Simulation summary

Formula; Space group; Case; Theory; Remark; Ionisation energy by DD-RSH-CAM [eV]; Electron affinity by DD-RSH-CAM [eV]
InSiS3 (0001) surface; P-31m; -; DD-RSH-CAM, as a correction to r²SCAN+rVV10; -; 6.91; 4.44
Bi(N3)3 (010) surface; P-1; against: Si; DD-RSH-CAM, as a correction to r²SCAN+rVV10; -; 7.79; 4.04
double perovskite Ba2CaMoO6 (100) surface; -; -; DD-RSH-CAM, as a correction to r²SCAN; "from the mean of two faces 1.0 eV apart; about 0.4 eV more on a face of like energy"; 6.52; 1.96
KHoO2; R-3m; (10-14) surface; DD-RSH-CAM, as a correction to r²SCAN+rVV10; 4f levels left out; 6.00; -1.34